DFT results

rhombohedral La2LuAlO6 (R-3, no. 148) | HSE06 | theoretical direct band gap: 6.223 eV
wurtz-stannite MgCu2SiSe4, +6.75% shear strain between [010] and [100] | r2SCAN | elastic strain energy: 7.553 meV/atom | σ_shear: 1.634 GPa
CsRbTe2 (Pmc21) | PBEsol (remark: without LO-TO splitting) | ω_max(Γ): 159 cm^-1
tetragonal HfCrAg (P4/nmm, no. 129), on the lattice of HfNbAg | HSE03 | near-Fermi-level density of states (DOS, window half-width ≈ 0.2 eV): 0.711 states/eV per atom
tetragonal Ga2SSe2 (I4_1md, no. 109) | r2SCAN | me*: 0.24 m_e
LiBaAs (P-6m2) | HSE06 | theoretical E_gap: 1.28 eV
orthorhombic Mn5Sn (Cmmm, no. 65), on the lattice of Mn5Ge | LDA | magnetic moment: 0.52 μB/atom
tetragonal Mn3AsTe4 (I-42m, no. 121) | PET-OMat-S (machine-learned potential) (remark: not the ground state) | elastic stiffness constant C44: 9.94 GPa | ν (Hill average): 0.364 | isotropic aggregate VP: 3.122 km s⁻¹ | speed of sound (shear waves, polycrystal): 1.444 km s⁻¹ | θD^el: 152.4 K
CuHg2InTe4 (Cm) | LDA | E_f: -0.16 eV/atom
orthorhombic NaCd2InSe2S2 (Fmm2, no. 42) | r2SCAN | theoretical E_gap: 1.69 eV
orthorhombic strontium metaborate (Cccm, no. 66) | r2SCAN | total (electronic + ionic) dielectric constant: 7.7
trigonal NbSnSSe3 (P3m1, no. 156) | r2SCAN+rVV10 | near-Fermi-level density of states (DOS, window half-width ≈ 0.2 eV): 0.412 states/eV per atom
orthorhombic Cr3Ru (Immm, no. 71) | LDA (remark: doubtful: it includes the strain energy of another functional's geometry) | E_f: 0.13 eV/atom
tetragonal V4GaGe (P4/mmm, no. 123) | HSE06 (remark: doubtful: it includes the strain energy of another functional's geometry) | E_f: -0.35 eV/atom
tetragonal NaMg4SbBi2 (P4/mmm, no. 123) | r2SCAN | E_f: -0.42 eV/atom
tetragonal SrCuRuGe2 (I-4m2, no. 119) | HISS | atomic volume: 18.6 A^3/atom
triclinic YTiBr2Cl4 (P1, no. 1) | r2SCAN+D3(BJ) | atomic volume: 28.6 A^3/atom
orthorhombic HOF (P2_12_12_1, no. 19), at 4 GPa | vdW-DF-cx | atomic volume: 7.9 A^3/atom
orthorhombic Co4Al2InGe (Pmmm, no. 47) | PBEsol | K0: 179 GPa
monoclinic ordered ZnS0.25Se0.75 (Cm, no. 8), -0.5% biaxial strain in the (001) plane | PBEsol | total (electronic + ionic) dielectric constant: 10.0
tetragonal AlMo4 (I4/m, no. 87) | PBEsol | near-Fermi-level density of states (DOS, window half-width ≈ 0.2 eV): 0.561 states/eV per atom | Voigt–Reuss–Hill shear modulus: 113.3 GPa | Young's modulus (Voigt–Reuss–Hill average): 293.1 GPa | elastic stiffness constant C11: 382.2 GPa | elastic stiffness constant C12: 150.5 GPa | elastic stiffness constant C13: 169.8 GPa
monoclinic SiSSe (Cc, no. 9) | MS1 | atomic volume: 25.2 A^3/atom
tetragonal Ba2InO3F (P4/nmm, no. 129), -1% biaxial strain in the (001) plane | PET-OMAD-S (machine-learned potential) | elastic strain energy: 1.646 meV/atom | average in-plane stress (σxx + σyy)/2 (tensile > 0): -1.562 GPa
half-Heusler ZrRhBi | optB88-vdW | atomic volume: 22.3 A^3/atom